First-principles data

Calculations on Ni2HfSb (P63/mmc) with PBEsol + spin-orbit coupling yield an electrical resistivity along the a axis at 300 K of 36 μΩ·cm and a ρc(300 K) of 130 μΩ·cm.
With DFT-PBEsol, we obtain for UBi (R-3m) an electrical resistivity along the a axis at 300 K of 34 μΩ·cm and a ρc(300 K) of 36 μΩ·cm.
With PBEsol + spin-orbit coupling, we obtain for CaIrGe3 (I4mm) an electrical resistivity along the a axis at 300 K of 39 μΩ·cm and a ρc(300 K) of 25 μΩ·cm.
Calculations on WPt2 (Immm) with PBEsol + spin-orbit coupling yield an electrical resistivity along the a axis at 300 K of 8.8 μΩ·cm, a b-axis resistivity at 300 K of 20 μΩ·cm and a ρc(300 K) of 43 μΩ·cm.